SrLaAsS [R3m], (11-20) surface, 8.6 Å film by r²SCAN -> surface energy γ 1.0 J m-2
Mg5Pt6Ni [Immm] by BLYP -> density of states within about 0.4 eV of the Fermi energy 0.500 states/eV per atom
ZrV2O7 [Pa-3], Y substituting for Zr, 1 in 4 by PBEsol -> energy of substitution 2.3 eV
As2O3 [C2], sheet, 3 layers by HSE12s -> ionization energy 6.7 eV
Cu2Sn3, (0001)-oriented film, ≈13-Å-thick layer by PBEsol -> unit-cell edge length a 4.321 Å, ⟨dNN⟩ 2.623 Å, thickness d from the bottommost to the topmost atom 10.74 Å
In7GaSe5S3 [Pm, no. 6], atomically thin sheet, 1L by rVV10 (remark: doubtful) -> ionization energy 6.1 eV
LaBiO2Se(110) slab [P21/m, no. 11], thickness t = 10.3 Å by r²SCAN -> ionization energy 5.3 eV
CdHg2Se3 [Cc, no. 9] by r²SCAN -> V/N 29 Å3/atom
Zn2InAl2, (100)-oriented film, ca. 10 Å thick, in the ordered crystal's own setting, outermost In sites occupied by Tl by r²SCAN -> density of states within about 0.2 eV of the Fermi energy 0.378 states/eV per atom
Ti2Pt3Pd3 [P63/mmc], neutral Pt vacancy, 48-atom cell, from the pure elements by LDA (remark: doubtful: it includes the strain energy of another functional's geometry) -> defect formation enthalpy ΔHf 3.2 eV
AgMnSe2 [R3m, no. 160], Mg_Mn, 1-in-7 replacement by HSE06 (remark: not the ground state) -> density of states within about 0.4 eV of the Fermi energy 0.262 states/eV per atom, spin polarization near EF 97.66 %, total spin magnetic moment of the cell 23 Bohr magnetons, max. atomic spin moment ms 4.125 Bohr magnetons
SnAu2F8 [P-1, no. 2], atomically thin sheet, 2-layer slab by r2SCAN+D3(BJ) -> cleaving energy 0.3 J m-2
Ti3WO8 [P2, no. 3] by vdW-DF-cx (remark: doubtful: it includes the strain energy of another functional's geometry) -> ΔE_mix vs. Pbcn WO2 and Pbcn TiO2 53.84 meV atom⁻¹
CsIF6 [R-3] by PET-MAD-S 1.6 (machine-learned potential) -> formation energy -2.1 eV per atom
FrRb3Se2 [P-4m2, no. 115], neutral Va_Rb (site 3 of 3), 24 atoms/cell by PBEsol -> theoretical largest eigenvalue gap in the neighborhood of the Fermi level 1.536 eV, theoretical HOMO-LUMO gap 0.000 eV
YSc2Ni3, (110) film, about 9 Å thick by HSE06 -> density of states within about 0.2 eV of the Fermi energy 0.468 states/eV per atom
ZrTiFe2 [P4/mmm, no. 123] by PBEsol (remark: without LO-TO splitting) -> highest Γ-point phonon frequency 340 cm^-1
Cs2LiCrI6 [P-3m1], neutral I interstitial, 30-atom cell, from the pure elements by r²SCAN -> defect formation enthalpy ΔHf 1.2 eV
SnBiSbTe4 [P2/m], sheet, 1 layer by r2SCAN+rVV10 -> theoretical direct band gap 0.886 eV
HfTiGe [P-62m, no. 189] by PET-OMat-S (machine-learned potential) -> formation energy -0.7 eV per atom
Fe4Al3 [I4/mmm, no. 139] by OFR2 (remark: doubtful: it includes the strain energy of another functional's geometry) -> formation energy -0.2 eV per atom
CaZnSbH [R3m, no. 160], Sn_Sb, Sn doping level: 12.5% by r²SCAN (remark: doubtful: the moment doesn't fit the electron count, so bands are partly filled on this k-mesh) -> total spin magnetic moment of the cell 0.555 Bohr magnetons, max. atomic spin moment ms 0.109 Bohr magnetons
LaRh2Si2N(100) slab [I4/mmm, no. 139], thickness t = 8.0 Å by SOGGA -> work function Φ 4.0 eV
Gd2BiO2 [Fmmm] by PBEsol -> density of states within about 0.4 eV of the Fermi energy 0.150 states/eV per atom, spin polarization near EF -16.48 %, max. atomic spin moment ms 6.769 Bohr magnetons
Co3Ni3Cu4 [P3m1, no. 156], Ir_Co (next to 9 Co and 3 Cu), Ir doping level: 16.7% by r²SCAN (remark: doubtful) -> spin polarization near EF -52.08 %
RhCo2Ni9 [P4/mmm, no. 123], neutral Va_Ni (site 2 of 4), 48-atom cell, μi = μi(pure element) by PBEsol -> defect formation enthalpy ΔHf 1.8 eV
SnGeSi6 [Amm2, no. 38], In_Ge, 1-in-4 replacement by HSE06 -> theoretical largest eigenvalue gap in the neighborhood of the Fermi level 0.299 eV, theoretical HOMO-LUMO gap 0.000 eV
AgCl(11-20) slab [R3m, no. 160], thickness t = 4.2 Å by HSE06 -> theoretical direct band gap 3.398 eV; vs experiment: bulk AgCl (phase not stated): smallest direct gap 5.46 eV (4.2 K, exciton peak plus binding energy, optical absorption)
YCoAl2(001) slab [Cmcm, no. 63], thickness t = 10.5 Å by PBEsol -> surface energy γ 1.7 J m-2
ZrPt2S2Se4 [Cm, no. 8], atomically thin sheet, 1L by optB88-vdW -> theoretical band-gap energy 0.9 eV
Hf2MnB2(101) slab [P4/mbm, no. 127], thickness t = 4.4 Å by r²SCAN -> work function Φ 3.6 eV
Mg3Ag2Al7 [R-3m, no. 166], Ge_Al (7-fold site), 1-in-28 replacement by r²SCAN (remark: doubtful) -> density of states within about 0.4 eV of the Fermi energy 0.313 states/eV per atom